{"compound": "monoclinic CaInLiS3", "space_group": "C2/m", "method": "DFT-PBEsol", "static relative permittivity": 21.5}
{"compound": "tetragonal K2CdSnS4", "space_group": "I-42m", "system": "(110) in-plane biaxial strain of +1.5%", "method": "DFT (r2SCAN)", "static relative permittivity": 8.7}
{"compound": "monoclinic KAuO2 (potassium aurate)", "space_group": "C2/m", "method": "DFT-PBEsol", "static relative permittivity": 7.3}
{"compound": "monoclinic SrZrSi2O7", "space_group": "C2", "system": "(001) in-plane biaxial strain of -1%", "method": "DFT-PBEsol", "static relative permittivity": 11.9}